Simulation summary

At the GGA-PBEsol level, Zn3AsI3 in Pm shows a frequency of the lowest Γ-point optical mode (negative values denote imaginary frequencies) of 33.60 1/cm, an average electronic part of the relative permittivity of 6.396 and a direction-averaged n(0) of 2.529. According to HSE, TiRh₇ in No. 225 (+3% biaxial (001) strain at constant perpendicular cell length) has a frequency of the lowest Γ-point optical mode (negative values denote imaginary frequencies) of 103.1 1/cm. According to PET-OMAD-S (machine-learned potential), Al₅P₂As₂Bi in No. 160 ((0001) biaxial strain, ε = -1%) has a frequency of the lowest Γ-point optical mode (negative values denote imaginary frequencies) of 35.37 1/cm. According to HISS, TiAu₂ in No. 139 has a frequency of the lowest Γ-point optical mode (negative values denote imaginary frequencies) of 112.7 1/cm. According to GGA-PBEsol, CoGeN2 in P63/mmc has a frequency of the lowest Γ-point optical mode (negative values denote imaginary frequencies) of 67.77 1/cm. According to PET-MAD-S 1.6+D3(BJ) (machine-learned potential), NaYPoTe in R-3m has a frequency of the lowest Γ-point optical mode (negative values denote imaginary frequencies) of 29.22 1/cm. According to r²SCAN, In₂Al₅As₄Sb₃ in No. 160 has a frequency of the lowest Γ-point optical mode (negative values denote imaginary frequencies) of 27.68 1/cm. At the PET-OMAD-S (machine-learned potential) level, Ta₂PdSb₃ in No. 115 shows a frequency of the lowest Γ-point optical mode (negative values denote imaginary frequencies) of 80.41 1/cm. At the PET-MAD-S 1.6 (machine-learned potential) level, Tl3AsSe3 in R3m (at 1 GPa) shows a frequency of the lowest Γ-point optical mode (negative values denote imaginary frequencies) of 26.52 1/cm. At the vdW-DF3-opt2 level, SrMg₂La in No. 123 shows a frequency of the lowest Γ-point optical mode (negative values denote imaginary frequencies) of 78.58 1/cm. At the r²SCAN level, CrRh2 in Immm (on the lattice of MoRh2) (remark: doubtful) shows a frequency of the lowest Γ-point optical mode (negative values denote imaginary frequencies) of 109.9 1/cm. At the HSE level, ordered Mg₀.₂₅Cd₀.₇₅S₀.₂₅Se₀.₇₅ in No. 160 (+2% biaxial (0001) strain at constant perpendicular cell length) shows a frequency of the lowest Γ-point optical mode (negative values denote imaginary frequencies) of 32.94 1/cm.